PBE+D3(BJ) predicts that an atomically thin sheet of 1T-SnSSe (2-layer slab) (remark: doubtful) has an IP of 5.84 eV.
LDA predicts that the (11-20) surface of Pb1 Se1 Sn1 Te1 (space group R3m, rhombohedral) (slab thickness = 6.7 Å) has an IP of 4.69 eV.
LDA gives the (11-20) surface of ordered Mg₀.₅Cd₀.₅S₀.₅Te₀.₅ (space group R3m, rhombohedral) (slab thickness = 6.5 Å) an IP of 5.75 eV.
RPBE+D3(BJ) gives the (1 0 0) surface of ordered In₀.₄Al₀.₆P (space group Imm2, orthorhombic) (slab thickness = 6.0 Å) an IP of 5.37 eV.
LDA gives the (0 0 1) surface of Mg1 O1 (slab thickness = 17.0 Å) an IP of 5.50 eV. As measured, Mg1 O1 (Fm-3m) has an ionisation energy of 9.1 eV (UPS).
SCAN gives an atomically thin sheet of rhombohedral MoSe₂ (2-layer slab) (remark: doubtful) an IP of 5.36 eV.
rSCAN predicts that the (1 0 0) surface of ordered AlP₀.₅As₀.₅ (space group Pmn2₁, orthorhombic) (slab thickness = 5.9 Å) has an IP of 5.73 eV.
PBEsol gives the (0001) surface of ilmenite-type LiNbO3 (space group R-3) (4.7 Å film) an IP of 6.65 eV.
r2SCAN gives the (0 1 0) surface of ordered Ga₀.₇₅Al₀.₂₅As₀.₅P₀.₅ (space group Cm, monoclinic) (slab thickness = 9.8 Å) an IP of 5.47 eV.
LDA gives the (1 0 0) surface of As3 Ga3 In2 N2 (space group Imm2, orthorhombic) (slab thickness = 7.8 Å) an IP of 4.87 eV.
PBE gives the (1 0 0) surface of Ga1 O3 Sc1 (space group C2/m, monoclinic) (slab thickness = 6.3 Å) an IP of 6.63 eV.
HSE06 gives the (100) surface of ZrHfO4 (space group I-4m2) (8.0 Å film) an IP of 7.80 eV.
LDA gives an atomically thin sheet of In1 Te1 (space group P6₃/mmc, hexagonal) (1L) an IP of 5.69 eV.
HSE06@PBE predicts that an atomically thin sheet of O2 Pb1 Sn1 (space group P4mm, tetragonal) (2-layer slab) (remark: doubtful) has an IP of 3.67 eV.
HSE06 predicts that a sheet of SiGe3H has an IP of 4.66 eV.
r2SCAN gives the (1 0 0) surface of B2 Ga1 N3 (space group Imm2, orthorhombic) (slab thickness = 6.8 Å) an IP of 5.93 eV.